Calculated properties

[DFT (r2SCAN)] Be substituted at the Ta position in non-crystalline Ta₅₀Si₂₀N₃₀, averaged over the different sites (remark: not checked against measurements; a learned potential made the glass; some hops differ from the host atom's; only 2 sites gave a value; sites were chosen for an easy hop of the host's atom): defect-pair binding energy with a neighbouring V_Ta (positive: attractive, negative: repulsive) = -0.18 eV, activation energy offset from tantalum self-diffusion by vacancy hopping (migration energy difference minus vacancy binding energy) = -1.39 eV
[DFT (r2SCAN)] Bi substituted at the Ta position in non-crystalline Ta₅₀N₃₂O₁₈, averaged over the different sites (remark: not checked against measurements; a learned potential made the glass; some hops differ from the host atom's; only 2 sites gave a value; sites were chosen for an easy hop of the host's atom): defect-pair binding energy with a neighbouring V_Ta (positive: attractive, negative: repulsive) = 0.21 eV
[PBEsol on r2SCAN geometries] Mg substituted at the Ta position in non-crystalline TaC, averaged over the different sites (remark: not checked against measurements; a learned potential made the glass; some hops don't start from their lowest state; only 2 sites gave a value; sites were chosen for an easy hop of the host's atom): defect-pair binding energy with a neighbouring V_Ta (positive: attractive, negative: repulsive) = 0.07 eV
[DFT (r2SCAN)] Be on Ta's site in amorphous TaC, mean over sites (remark: not checked against measurements; a learned potential made the glass; some hops don't start from their lowest state; some hops differ from the host atom's; only 1 site gave a value; sites were chosen for an easy hop of the host's atom): defect-pair binding energy with a neighbouring V_Ta (positive: attractive, negative: repulsive) = -0.82 eV, activation energy offset from tantalum self-diffusion by vacancy hopping (migration energy difference minus vacancy binding energy) = -0.51 eV
[PBEsol on r2SCAN geometries] Rh substituted at the Ta position in non-crystalline TaC, averaged over the different sites (remark: not checked against measurements; a learned potential made the glass; some hops don't start from their lowest state; sites were chosen for an easy hop of the host's atom): defect-pair binding energy with a neighbouring V_Ta (positive: attractive, negative: repulsive) = -0.42 eV, activation energy offset from tantalum self-diffusion by vacancy hopping (migration energy difference minus vacancy binding energy) = -0.42 eV
[DFT (r2SCAN)] V on Ta's site in amorphous Ni50Ta50, mean over sites (remark: not checked against measurements; a learned potential made the glass; only 2 sites gave a value; sites were chosen for an easy hop of the host's atom): defect-pair binding energy with a neighbouring V_Ta (positive: attractive, negative: repulsive) = -0.34 eV, energy barrier for hopping into an adjacent Ta vacancy = 0.27 eV
[DFT (r2SCAN)] Zn on Ta's site in amorphous Cu50Ta50, mean over sites (remark: not checked against measurements; a learned potential made the glass; only 2 sites gave a value; sites were chosen for an easy hop of the host's atom): defect-pair binding energy with a neighbouring V_Ta (positive: attractive, negative: repulsive) = -0.04 eV, energy barrier for hopping into an adjacent Ta vacancy = 0.23 eV
[DFT (r2SCAN)] In on Ta's site in amorphous Ru37Ta37N26, mean over sites (remark: not checked against measurements; a learned potential made the glass; some hops differ from the host atom's; only 1 site gave a value; sites were chosen for an easy hop of the host's atom): defect-pair binding energy with a neighbouring V_Ta (positive: attractive, negative: repulsive) = 0.28 eV, activation energy offset from tantalum self-diffusion by vacancy hopping (migration energy difference minus vacancy binding energy) = -1.14 eV
[PBEsol on r2SCAN geometries] V substituted at the Ta position in non-crystalline Ta₂N, averaged over the different sites (remark: not checked against measurements; a learned potential made the glass; sites were chosen for an easy hop of the host's atom): defect-pair binding energy with a neighbouring V_Ta (positive: attractive, negative: repulsive) = -0.15 eV, energy barrier for hopping into an adjacent Ta vacancy = 0.57 eV, activation energy offset from tantalum self-diffusion by vacancy hopping (migration energy difference minus vacancy binding energy) = 0.03 eV